Calculated properties

compound & space group & case & theory & remark & result \\
\hline
Zn$_2$HfSiO$_6$ & R3 & - & DFT-r2SCAN & - & hole eff. mass (directional harmonic avg.) 2.997 m₀; Voigt–Reuss–Hill shear modulus 112.4 GPa; Hill-averaged Young's modulus 289.9 GPa; C$_{11}$ 431.6 GPa; C$_{12}$ 180.7 GPa \\
Ga$_2$BPAs$_2$ & Imm2 & (001)-plane biaxial strain: +3% & GW (G0W0@r2SCAN) & - & calculated E$_g$^dir 1.301 eV \\
Ti$_2$VW$_3$ & P4/mmm & - & MACE-MPA-0 (machine-learned potential) & - & ΔE$_f$ 0.0 eV/atom \\
C$_6$H$_4$IN$_3$ & Fdd2 & - & r2SCAN+D3(BJ) & - & ΔE$_f$ 0.1 eV/atom \\
C$_{14}$F$_8$S$_2$ & P2$_1$/c & - & rVV10 & without LO-TO splitting & highest Γ-point phonon frequency 1611 cm^-1 \\
FeNi$_2$Ga & Fm-3m & collinear uudd ordering & mTASK & - & N(E) within ~0.4 eV of E$_F$ 0.697 states/eV per atom; max. atomic spin moment m$_s$ 3.382 μB \\
Zr3Te2Se & C2/m & - & BEEF-vdW & - & N(E) within ~0.4 eV of E$_F$ 0.631 states/eV per atom \\
IrRh2CoAl4 & R-3m & - & DFT-r2SCAN & - & N(E) within ~0.2 eV of E$_F$ 0.363 states/eV per atom \\